Calculated properties

Compound & Theory & Remark & Result \\
\hline
a-Si–B–N–H (36 at.% Si, 21 at.% B, 16 at.% N and 27 at.% H, density 2.413 g/cm³) & r2SCAN+rVV10 & a learned potential made the glass & Young's modulus 139 GPa; mean coordination 4.17; mean bond length 1.930 Å; formation energy -0.127 eV/atom; pressure 6.8 GPa \\
amorphous Si93N7 at 2.503 g/cm³ & r2SCAN+rVV10 & a learned potential made the glass & Young's modulus 124 GPa; mean coordination 3.95; mean bond length 2.280 Å; formation energy 0.167 eV/atom; pressure 3.2 GPa \\
amorphous Si76H24 at 2.041 g/cm³ & r2SCAN+rVV10 & a learned potential made the glass & Young's modulus 81.6 GPa; mean coordination 3.99; mean bond length 2.351 Å; formation energy 0.213 eV/atom; pressure 0.79 GPa \\
a-Si–H (74 at.% Si and 26 at.% H, density 1.941 g/cm³) & r2SCAN+rVV10 & a learned potential made the glass & Young's modulus 68.6 GPa; mean coordination 3.98; mean bond length 2.361 Å; formation energy 0.222 eV/atom; pressure -0.45 GPa \\
a-Si₀.₉₅N₀.₀₅ (density 2.273 g/cm³) & r2SCAN+rVV10 & a learned potential made the glass & Young's modulus 113 GPa; mean bond length 2.327 Å; formation energy 0.202 eV/atom; pressure -1.8 GPa \\
a-Si–C–H (16 at.% Si, 50 at.% C and 34 at.% H, density 2.089 g/cm³) & r2SCAN+rVV10 & a learned potential made the glass & Young's modulus 139 GPa; mean coordination 3.63; mean bond length 1.726 Å; formation energy 0.174 eV/atom; pressure 3.0 GPa \\
a-Si₀.₇₄C₀.₁N₀.₀₉B₀.₀₇ (density 2.429 g/cm³) & r2SCAN+rVV10 & a learned potential made the glass & Young's modulus 140 GPa; mean bond length 2.156 Å; formation energy 0.108 eV/atom; pressure -2.6 GPa \\
a-Si–N–H (36 at.% Si, 29 at.% N and 35 at.% H, density 2.274 g/cm³) & r2SCAN+rVV10 & a learned potential made the glass & Young's modulus 102 GPa; mean bond length 1.801 Å; formation energy -0.532 eV/atom; pressure 2.8 GPa \\
a-Si₀.₉₁C₀.₀₉ (density 2.317 g/cm³) & r2SCAN+rVV10 & a learned potential made the glass & Young's modulus 122 GPa; mean bond length 2.294 Å; formation energy 0.296 eV/atom; pressure -1.8 GPa \\
a-Si₀.₆₁C₀.₃₉ (density 2.537 g/cm³) & r2SCAN+rVV10 & a learned potential made the glass & Young's modulus 192 GPa; mean bond length 2.024 Å; formation energy 0.235 eV/atom; pressure -6.9 GPa \\
a-Si₀.₆₈B₀.₃₂ (density 2.209 g/cm³) & r2SCAN+rVV10 & a learned potential made the glass & Young's modulus 123 GPa; mean coordination 4.43; mean bond length 2.157 Å; formation energy 0.311 eV/atom; pressure -3.6 GPa \\
a-C₀.₇₂Si₀.₁₇N₀.₁₁ (density 2.659 g/cm³) & r2SCAN+rVV10 & a learned potential made the glass & Young's modulus 286 GPa; mean coordination 3.34; mean bond length 1.609 Å; formation energy 0.300 eV/atom; pressure 0.78 GPa \\
amorphous Si67C33 at 2.599 g/cm³ & r2SCAN+rVV10 & a learned potential made the glass & Young's modulus 186 GPa; mean bond length 2.079 Å; formation energy 0.232 eV/atom; pressure -5.0 GPa \\
amorphous Si48N39B13 at 2.763 g/cm³ & r2SCAN+rVV10 & a learned potential made the glass & Young's modulus 195 GPa; mean bond length 1.875 Å; formation energy -0.583 eV/atom; pressure 3.1 GPa \\
a-As₁₆Ge₄₄In₉Se₃₁ & r2SCAN+rVV10 & a learned potential made the glass & Young's modulus 42.3 GPa; mean coordination 3.35; formation energy -0.0945 eV/atom \\
amorphous Si56H29N15 at 2.368 g/cm³ & r2SCAN+rVV10 & a learned potential made the glass & Young's modulus 105 GPa; mean coordination 3.80; mean bond length 2.106 Å; formation energy -0.108 eV/atom; pressure 5.7 GPa \\